DFT results

MnP-type FeAs [Pnma], (001) surface, 8.9 Å film by r²SCAN (remark: not the ground state; doubtful) -> WF 4.92 eV
ScNiCu [Cmcm], (100) surface, 7.9 Å film by r²SCAN -> WF 4.02 eV
(100)-oriented tetragonal Hf$_{3}$Te surface [I$\bar{4}$, #82], 11.1 Å film by r²SCAN -> WF 3.49 eV
(101)-oriented tetragonal ZrMnGe$_{2}$ surface [P4/nmm, #129], 10.4 Å film by HSE -> WF 4.69 eV
WRh2Cu, (100) film, about 8 Å thick ({110} on the underlying tetragonal axes) by r²SCAN -> WF 4.86 eV
(010)-oriented monoclinic Zr$_{2}$Pt$_{2}$Ga surface [C2/c, #15], 11.2 Å film by HSE12 -> WF 3.72 eV
(110)-oriented tetragonal Hf$_{5}$Pd$_{3}$ surface [P4/mmm, #123], 9.1 Å film by GGA-PBEsol -> WF 3.90 eV
(111)-oriented cubic PuRh$_{3}$ surface [Pm$\bar{3}$m, #221], 6.8 Å film by LDA -> WF 4.39 eV